Task: estimate the PBEsol result for CuO(1 0 1) surface in P4₂/mmc (film 12.6 angstroms in thickness).
Answer: mean distance to the closest neighbouring atom 1.884 Å, slab thickness d between the centres of the outermost atoms 11.13 Å and shortest interatomic distance 1.823 Å

Q: What does PBE give for the (11-20) surface of Mo2N in R-3m (4.4 Å film)?
A: The mean distance to the closest neighbouring atom is 1.990 Å, the slab thickness d between the centres of the outermost atoms is 3.357 Å and the shortest interatomic distance is 1.954 Å.

Task: estimate the PBEsol result for Cu₃Sn(0001) surface in P6₃/mmc (film 4.2 angstroms in thickness).
Answer: mean distance to the closest neighbouring atom 2.581 Å, slab thickness d between the centres of the outermost atoms 2.467 Å and shortest interatomic distance 2.522 Å

Q: What does r2SCAN give for a freestanding sheet of Pb₈Se₅S₃?
A: The mean distance to the closest neighbouring atom is 2.741 Å, the vertical distance between the top and bottom atoms is 2.868 Å, the a-axis length is 12.24 Å, the unit-cell parameter b is 12.24 Å, the mean separation ⟨d⟩ between selenium and its 5 closest neighbors is 3.015 Å and the mean separation ⟨d⟩ between sulfur and its 5 closest neighbors is 2.970 Å.

Q: What does PBE give for Ni₃Fe(1 0 0) surface in Pmmn (film 8.1 angstroms in thickness)?
A: The mean distance to the closest neighbouring atom is 2.463 Å, the slab thickness d between the centres of the outermost atoms is 6.088 Å and the shortest interatomic distance is 2.457 Å.

Task: estimate the PBE result for PtNiSi₂(0 1 0) surface in Pmc2₁ (film 17.6 angstroms in thickness).
Answer: mean distance to the closest neighbouring atom 2.338 Å, slab thickness d between the centres of the outermost atoms 16.27 Å and shortest interatomic distance 2.287 Å

Task: estimate the PBE result for Ni₂GeSi(0 1 0) surface in Pmc2₁ (film 17.2 angstroms in thickness).
Answer: mean distance to the closest neighbouring atom 2.311 Å, slab thickness d between the centres of the outermost atoms 15.82 Å and shortest interatomic distance 2.231 Å

Q: What does PBEsol give for the (001) surface of LaSbO4 in Pbcn (7.7 Å film)?
A: The mean distance to the closest neighbouring atom is 2.009 Å, the slab thickness d between the centres of the outermost atoms is 7.026 Å and the shortest interatomic distance is 1.912 Å.

Q: What does PBEsol give for SrCu₂Ga(112̄0) surface in R3̄m (film 8.4 angstroms in thickness)?
A: The mean distance to the closest neighbouring atom is 2.576 Å, the slab thickness d between the centres of the outermost atoms is 6.614 Å and the shortest interatomic distance is 2.413 Å.

Task: estimate the r2SCAN result for the (010) surface of In2AlPAs2 in Imm2 (12.5 Å film).
Answer: mean distance to the closest neighbouring atom 2.491 Å, slab thickness d between the centres of the outermost atoms 10.74 Å and shortest interatomic distance 2.435 Å

Task: estimate the PBEsol result for ZnSnBi₂(112̄0) surface in R3m (film 4.6 angstroms in thickness).
Answer: mean distance to the closest neighbouring atom 2.746 Å, slab thickness d between the centres of the outermost atoms 3.210 Å and shortest interatomic distance 2.679 Å

Task: estimate the PBEsol result for a (112̄0) surface slab of Hg₂Zn₃S₅ (thickness: approx. 8 Å, indexing: ordered cell, substitution: Se for outermost S).
Answer: mean distance to the closest neighbouring atom 2.350 Å, vertical distance between the top and bottom atoms 7.101 Å and substituent–host nearest-neighbor distance in the film 2.367 Å

Q: What does PBE give for MnVO₄(1 0 0) surface in Cmmm (film 9.5 angstroms in thickness)?
A: The mean distance to the closest neighbouring atom is 1.850 Å, the slab thickness d between the centres of the outermost atoms is 8.835 Å and the shortest interatomic distance is 1.722 Å.

Task: estimate the LDA result for rock-salt ZrN(1 1 0) surface in Fm3̄m (film 6.4 angstroms in thickness).
Answer: mean distance to the closest neighbouring atom 2.154 Å, slab thickness d between the centres of the outermost atoms 4.629 Å and shortest interatomic distance 2.134 Å

Task: estimate the PBEsol result for In₃AsSb₂(112̄0) surface in P3m1 (film 4.5 angstroms in thickness).
Answer: mean distance to the closest neighbouring atom 2.693 Å, slab thickness d between the centres of the outermost atoms 3.077 Å and shortest interatomic distance 2.595 Å

Q: What does PBEsol give for La₃Ni₂B₂N₃(1 0 0) surface in I4/mmm (film 3.7 angstroms in thickness)?
A: The mean distance to the closest neighbouring atom is 1.906 Å, the slab thickness d between the centres of the outermost atoms is 2.743 Å and the shortest interatomic distance is 1.429 Å.

Task: estimate the PBE result for the (1 0 0) face of guanajuatite (Bi₂Se₃) (film 11.7 angstroms in thickness).
Answer: mean distance to the closest neighbouring atom 2.777 Å, slab thickness d between the centres of the outermost atoms 11.82 Å and shortest interatomic distance 2.691 Å

Q: What does PBEsol give for the (001) surface of CrSi in P213 (9.1 Å film) (remark: doubtful)?
A: The mean distance to the closest neighbouring atom is 2.312 Å, the slab thickness d between the centres of the outermost atoms is 7.715 Å and the shortest interatomic distance is 2.226 Å.

Task: estimate the PBE+D3(BJ) result for a freestanding sheet of As₂Se₃ in C2/m (4-layer-thick film).
Answer: mean distance to the closest neighbouring atom 2.531 Å, vertical distance between the top and bottom atoms 25.63 Å and avg. interlayer spacing 6.606 Å

Q: What does PBEsol give for LiBiO₃(112̄0) surface in R3̄c (film 10.8 angstroms in thickness)?
A: The mean distance to the closest neighbouring atom is 1.958 Å, the slab thickness d between the centres of the outermost atoms is 10.21 Å and the shortest interatomic distance is 1.869 Å.

Task: estimate the PBE+D3(BJ) result for a freestanding sheet of BiSbSe₂Te in C2/m (2-layer-thick film).
Answer: mean distance to the closest neighbouring atom 2.882 Å, vertical distance between the top and bottom atoms 16.91 Å and avg. interlayer spacing 9.653 Å

Task: estimate the LDA result for the (100) surface of Ti2Ni2GeSi in Pmn21 (7.3 Å film).
Answer: mean distance to the closest neighbouring atom 2.340 Å, slab thickness d between the centres of the outermost atoms 5.934 Å and shortest interatomic distance 2.228 Å

Q: What does PBEsol give for the (100) surface of In5PAs4 in I-4 (14.3 Å film)?
A: The mean distance to the closest neighbouring atom is 2.603 Å, the slab thickness d between the centres of the outermost atoms is 13.49 Å and the shortest interatomic distance is 2.519 Å.

Task: estimate the PBE result for InGa₄Sb₅(112̄0) surface in R3m (film 4.5 angstroms in thickness).
Answer: mean distance to the closest neighbouring atom 2.665 Å, slab thickness d between the centres of the outermost atoms 3.158 Å and shortest interatomic distance 2.642 Å